Compound  Symmetry  Case  Functional  Remark  O 1s XPS chemical shift vs. the equivalent site in the defect-free crystal [eV]  O 1s XPS chemical shift vs. the mean of all oxygen sites in the defect-free crystal [eV]
InGaZnO4  P2/m, monoclinic  Si–vacancy defect pair (Si_Ga–V_Zn), Ga and Zn ordered in rows, charge -1, atom: O with 1 Si at 1.65 Å and 2 Zn at 2.00 to 2.04 Å, 1.6 Å from the defect  PBEsol ΔSCF on r²SCAN geometries  such values missed their lab check  0.23  0.33